DFT results

[GW (G₀W₀@PBE)] WZ gallium(III) arsenide, at 1 GPa: calculated smallest direct gap = 0.952 eV; vs experimental value: GaAs (F-43m) at ambient pressure: band gap = 1.43 eV (bulk)